* amorphous In-Ga-Zn oxide (In:Ga:Zn = 1:3:2), O atom (bonded to 2 Ga and 1 Zn; 3.11 Å from the defect) at interstitial H (charge -1; as a hydroxyl; nearest metals Ga at 2.5 Å, Zn at 2.5 Å, Ga at 2.6 Å, In at 3.0 Å and Zn at 3.4 Å): DFT (r2SCAN) (remark: not checked against measurements; a learned potential made the glass; metals trap two of the electrons, and in HSE06 such forms are almost never as stable as charge +1; without the cell's charged background, about 0.2 eV higher per unit of positive charge; with the core hole its sign may differ) initial-state oxygen 1s core-electron binding energy minus its mean value in the film without defects 0.22 eV, initial-state oxygen 1s core-electron binding energy minus that of the same atom without the defect 0.02 eV
* a-InGaZnO4 at a low density of 5.24 g/cm³, O atom (bonded to 2 In, 1 Ga and 1 Zn; 2.60 Å from the defect) at an O vacancy holding two H (charge 0; as two H on metals; the missing O was bonded to 2 In and 2 Zn; nearest metals Zn at 2.1 Å, In at 2.2 Å, Zn at 2.6 Å, In at 3.2 Å and Ga at 3.4 Å): DFT (r2SCAN) (remark: not checked against measurements; a learned potential made the glass; includes a lasting rearrangement of the glass; with the core hole its sign may differ) initial-state oxygen 1s core-electron binding energy minus its mean value in the film without defects 0.43 eV, initial-state oxygen 1s core-electron binding energy minus that of the same atom without the defect -0.08 eV
* amorphous In-Ga-Zn oxide (In:Ga:Zn = 4:2:3), O atom (bonded to 1 In, 1 Ga and 1 Zn; 3.17 Å from the defect) at interstitial H (charge +1; as a hydroxyl; nearest metals Zn at 2.5 Å, Zn at 2.7 Å, Zn at 2.8 Å, In at 2.9 Å and Ga at 3.6 Å): DFT (r2SCAN) (remark: not checked against measurements; a learned potential made the glass; without the cell's charged background, about 0.2 eV higher per unit of positive charge; with the core hole its sign may differ) initial-state oxygen 1s core-electron binding energy minus its mean value in the film without defects 0.02 eV, initial-state oxygen 1s core-electron binding energy minus that of the same atom without the defect 0.06 eV
* non-crystalline In–Ga–Zn oxide with [In]:[Ga]:[Zn] = 3:1:2, O atom (neighbours Ga at 1.86 Å (which has 4 O), In at 2.09 Å (5 O), In at 2.13 Å (5 O)), defect-free, quenched sample 5: DFT (r2SCAN) (remark: not checked against measurements; a learned potential made the glass) initial-state oxygen 1s core-electron binding energy minus its mean value in the film without defects 0.08 eV
* In2O3 (amorphous), O atom (bonded to 4 In; 3.46 Å from the defect) at interstitial H (charge +1; as a hydroxyl; nearest metals In at 2.6 Å, In at 2.6 Å, In at 2.7 Å, In at 3.1 Å and In at 3.3 Å): DFT (r2SCAN) (remark: not checked against measurements; a learned potential made the glass; without the cell's charged background, about 0.2 eV higher per unit of positive charge; with the core hole its sign may differ) initial-state oxygen 1s core-electron binding energy minus its mean value in the film without defects -0.38 eV, initial-state oxygen 1s core-electron binding energy minus that of the same atom without the defect -0.26 eV
* amorphous In-Ga-Zn oxide (In:Ga:Zn = 3:1:1), O atom (bonded to 4 In; 3.22 Å from the defect) at an O vacancy holding two H (charge +2; as one H on metal and a hydroxyl; the missing O was bonded to 3 In; nearest metals In at 1.8 Å, In at 2.5 Å, In at 2.7 Å, Zn at 3.3 Å and In at 3.5 Å): DFT (r2SCAN) (remark: not checked against measurements; a learned potential made the glass; without the cell's charged background, about 0.2 eV higher per unit of positive charge; with the core hole its sign may differ) initial-state oxygen 1s core-electron binding energy minus its mean value in the film without defects 0.29 eV, initial-state oxygen 1s core-electron binding energy minus that of the same atom without the defect 0.04 eV
* amorphous In-Ga-Zn oxide (In:Ga:Zn = 1:1:4), O atom (neighbours Zn at 1.87 Å (which has 4 O), Zn at 1.89 Å (4 O), Zn at 1.89 Å (5 O); 1.98 Å from the defect) at an O vacancy (charge +2; the missing O was bonded to 1 Ga and 3 Zn; nearest metals Zn at 1.8 Å, Zn at 2.3 Å, Zn at 2.3 Å, Ga at 2.3 Å and Ga at 3.2 Å): DFT (r2SCAN) (remark: not checked against measurements; a learned potential made the glass; includes a lasting rearrangement of the glass; without the cell's charged background, about 0.2 eV higher per unit of positive charge; with the core hole its sign may differ) initial-state oxygen 1s core-electron binding energy minus its mean value in the film without defects -0.69 eV, initial-state oxygen 1s core-electron binding energy minus that of the same atom without the defect -0.94 eV
* non-crystalline In–Ga–Zn oxide with [In]:[Ga]:[Zn] = 2:2:1, O atom (bonded to 2 In and 2 Ga; to 1 In and 2 Ga without the defect; 2.69 Å from the defect) at interstitial H (charge -1; as H on metal; nearest metals Ga at 1.7 Å, Zn at 1.7 Å, In at 3.0 Å, Ga at 3.0 Å and In at 3.2 Å): DFT (r2SCAN) (remark: not checked against measurements; a learned potential made the glass; usually not the lowest form at this charge; includes a lasting rearrangement of the glass; without the cell's charged background, about 0.2 eV higher per unit of positive charge; with the core hole its sign may differ) initial-state oxygen 1s core-electron binding energy minus its mean value in the film without defects 0.12 eV, initial-state oxygen 1s core-electron binding energy minus that of the same atom without the defect 0.15 eV